First-principles data

Calculations on Se replacing S (site 1 of 4) in CsCr₅S₈ [C2/m] (substituted fraction x = 1/16) with r2SCAN+rVV10 (remark: not the ground state) yield a total spin magnetic moment of the cell of 30 μB and a highest spin magnetic moment among all atomic sites of 2.924 μB.